First-principles data

LiHSe in R3m, no. 160 by GGA-PBEsol => heat of formation -0.59 eV per atom
Mo2S3Se in Pm, no. 6 by HSE (remark: doubtful: it includes the strain energy of another functional's geometry) => heat of formation -0.72 eV per atom
La2Ru2Zn in Immm by r²SCAN => heat of formation -0.27 eV per atom
Ta2TiMo3 in P4/mmm by LAK => heat of formation -0.10 eV per atom
CaYSeS in R3m, no. 160 by BLYP => heat of formation -2.04 eV per atom
In2Ga3AlP6 in Pmm2, no. 25 by GGA-PBEsol => heat of formation -0.35 eV per atom
Pt5Ag in Cmmm, no. 65 by HSE => heat of formation -0.01 eV per atom
ZrHfRu in I4mm, no. 107 by AM05 (remark: doubtful: it includes the strain energy of another functional's geometry) => heat of formation -0.41 eV per atom
Mo2Sn3Sb in Fmm2, no. 42 by GGA-PBEsol => heat of formation -0.06 eV per atom
BeCdGe2Sb4 in I-4, no. 82 by r²SCAN => heat of formation 0.02 eV per atom
Zr3AgZn2 in P4mm by LDA (remark: doubtful: it relaxed to a cell whose proportions differ from the given one's by over 8%) => heat of formation -0.18 eV per atom
Sn3Si5 in R3m, no. 160 by rev-vdW-DF2 => heat of formation 0.19 eV per atom
NbVAl in Imma, no. 74 by MS-PBEl (remark: doubtful: it includes the strain energy of another functional's geometry) => heat of formation -0.21 eV per atom
ScLiO2 in R-3m, no. 166 by LDA => heat of formation -3.14 eV per atom
Y4ScAl5 in P4/mmm, no. 123 by AM05 (remark: doubtful: it includes the strain energy of another functional's geometry) => heat of formation -0.42 eV per atom
Ag2AuIn in P4/mmm, no. 123 by GGA-PBEsol => heat of formation -0.11 eV per atom